First-principles data

- bare monoclinic HfO2(001), C atom (bonded to H and 2 C) of intact adsorbed hexafluoroacetylacetone (enol), coverage 0.95 per nm²: PBEsol ΔSCF on r2SCAN+rVV10 geometries (remark: its lab check passed, but had no case like this; the surface is metastable, as it has a lower form; at best metastable, as a reacted form is lower; a bond of the surface opens) C 1s binding energy (referenced to the vacuum level of the adsorbate-free surface, calibrated to one measured line) 290.43 eV
- CaF2 (space group Fm-3m), Er on Ca's site: DD-RSH-CAM (remark: a lower state may be missing; the host's gap may be too wide; this method missed its lab check; 4f levels left out) (0/1+) defect level above the top of the valence band 11.88 eV, (0/1+) defect level below the bottom of the conduction band 1.47 eV, (1-/0) defect level above the top of the valence band 12.49 eV, (1-/0) defect level below the bottom of the conduction band 0.85 eV
- gas-phase reaction Ru(dmpd)2 + Si(OH)(NH2)3 → Ru(OSi(NH2)3)(dmpd) + Hdmpd, second reactant: a molecular model of a silanol on nitride; surface modeled: silicon nitride; Hdmpd: 2,4-dimethyl-1,3-pentadiene, dmpd: 2,4-dimethylpentadienyl: ωB97M-V//ωB97X-D3(BJ) (remark: not checked against measurements; the new group bends back onto the metal, which a surface may not allow) enthalpy change of the reaction at 298 K 85.1 kJ/mol, ΔG_rxn (100 °C, 1 bar) 68.2 kJ/mol, ΔG_rxn (200 °C, 1 bar) 65.2 kJ/mol, ΔG_rxn (300 °C, 1 bar) 62.5 kJ/mol, ΔG_rxn (400 °C, 1 bar) 60.2 kJ/mol
- non-crystalline Ga-Zn oxide of metal composition Ga:Zn = 1:1, Ga atom (with a share of the trapped electrons; neighbours O at 1.87, 1.92 and 1.93 Å; nearest metal Ga at 2.64 Å; 1.58 Å from the defect) at an O vacancy (charge 0; the missing O was bonded to 3 Ga; nearest metals Ga at 1.6 Å, Ga at 1.7 Å, Ga at 2.4 Å, Zn at 3.0 Å and Zn at 3.4 Å): HSE06 ΔSCF on r2SCAN geometries (remark: not checked against measurements; a learned potential made the glass) core-electron binding energy shift ΔCEBE of Ga 2p from the Ga mean in the defect-free film -0.22 eV
- RhSi (space group Pnma), randomly placed N atoms on Rh sites, 6.0 per 100 lattice sites, or 12% of the Rh sites: PBEsol (remark: many defects may have changed form on relaxing) N(EF) 0.31 states/(eV atom)
- BSG dielectric containing four boron atoms per 15 silicon atoms (represented by Si30B8O72), reaction Si-O + NH3 → Si-NH2 + H-O of one molecule with one Si-O bond, single site chosen for low TS energy, bond length: 1.62 Å, attacked Si coordination: 4 O, leaving O coordination: 1 B + 1 Si, bond angle at that O: 126°: rev-vdW-DF2 on r2SCAN+rVV10 geometries (remark: not checked against measurements; the glass is a bond-switching model) energy of the pre-reaction complex relative to the gas-phase molecule and the bare glass -0.14 eV
- SiHCl2 adsorbate on tetragonal WSi2(112) (Si termination) precovered with CH3 at 4.8 nm⁻², simulation cell of 1.24 nm² in the surface plane: rev-vdW-DF2 (remark: this method missed its lab check on clean surfaces; the surface itself rearranges; the layer rearranges into a higher form than its reference, and a lower one may exist) ΔEf (vs. HCl(g), SiH4(g), H2(g)) -1.80 eV
- non-crystalline Ga-Zn oxide of metal composition Ga:Zn = 1:5, mean spectrum of 8 random O atoms, quenched sample no. 3, free of defects, convolved with a 1 eV broadening function, energies calibrated on the observed peak of ZnO: r2SCAN with half a core hole (remark: not checked against measurements; a learned potential made the glass) height of the only peak in the O K-edge absorption cross-section 1.13 Mb
- gas-phase reaction of Pt(CH3)2(CO) with CH3CH2I giving the oxidative-addition product Pt(C2H5)(CH3)2I(CO): PBE0-D3(BJ)//ωB97X-D3(BJ) (remark: the same calculation in ωB97M-V missed its lab check on transition metals' reaction enthalpies; the path may end in a higher isomer of the product) enthalpy change of the reaction at 298 K -79.2 kJ/mol
- adsorbed CH3CH2I on Me-amd-precovered (3.1 nm⁻²) Ru(0001), 1.59 nm² cell, Me-amd: N,N'-dimethylacetamidinate: rev-vdW-DF2 (remark: this method missed its lab check on clean surfaces; the clean surface's cell may differ in width) ΔE_ads relative to the clean surface (positive = weaker adsorption) 0.83 eV
- BAs (space group #216), O_i at the As-terminated core of the 30° Shockley partial, Burgers vector 1/6⟨112⟩, line along ⟨110⟩, glide plane (111), core structure: glide set, with its core atoms paired along the line, one defect per 13.5 Å of line: r2SCAN (remark: this method missed its lab check in Si; the clean dislocation would itself be charged) defect–dislocation interaction energy at defect charge q = 0, with attraction counted as positive 1.77 eV
- gas-phase dissociative electron attachment e⁻ + AlBr3(py) → AlBr2(py)⁻ (as loosely held pieces) + Br, py: pyridine: CCSD(T)//ωB97X-D3(BJ) (remark: not checked against measurements; a ground state's spin is unsure) thermodynamic energy threshold E_thr at 0 K 3.03 eV
- Ni2Al3 (space group #164), Cl_i migration, along the fastest diffusion direction, in the (001) plane: r2SCAN+rVV10 + harmonic transition-state theory on rescaled r2SCAN geometries and vibrations (remark: not checked against measurements; the lowest interstitial has a host atom off its site, which may take a high barrier to reach; in the undisturbed crystal it would dissolve less, bind to vacancies much more strongly and perhaps move faster; the barrier for three-dimensional diffusion is at rougher settings; one hop wasn't confirmed by a DFT saddle, so a barrier may be higher; reaching this path from the most stable site may cost more) log10 of the diffusion coefficient in m²/s at 100 °C -22.0, log10 of the diffusion coefficient in m²/s at 400 °C -15.3, log10 of the diffusion coefficient in m²/s at 800 °C -12.3, apparent activation energy of the diffusion coefficient at 400 °C 1.10 eV, log₁₀ of the diffusivity prefactor in m²/s at 400 °C -7.1
- Y-doped layered hexagonal ZnO with charge-compensating cation vacancies (Y on 8.33%, vacancies on 4.17% of cation sites), layers held flat, zero external stress, random alloy modelled by one Zn42Y4O48 SQS: LDA (remark: not checked against measurements) unit-cell dimension a 3.410 Å, c lattice parameter 4.434 Å
- ZnF2(110), reaction Zn* + NMe3(g) → Zn(NMe3)* at a top Zn atom (originally bonded to 5 F), 1.65 nm² cell: r2SCAN+rVV10 (remark: not checked against measurements) ligand uptake energy (negative = exothermic) -1.75 eV
- the reaction Ni(CH2CHCH2)(Cp)* → Ni(CH2CCH2)(Cp)* + H* on Ni-terminated δ-Ni2Si(100) (axes b < a < c): RPBE//rev-vdW-DF2 (remark: an adsorbate's ring lies on the surface, and has nearly left its metal; the barrier may be too low, as DFT didn't follow the whole path; DFT didn't follow the whole path) reaction barrier measured from the adsorbed reactant 1.68 eV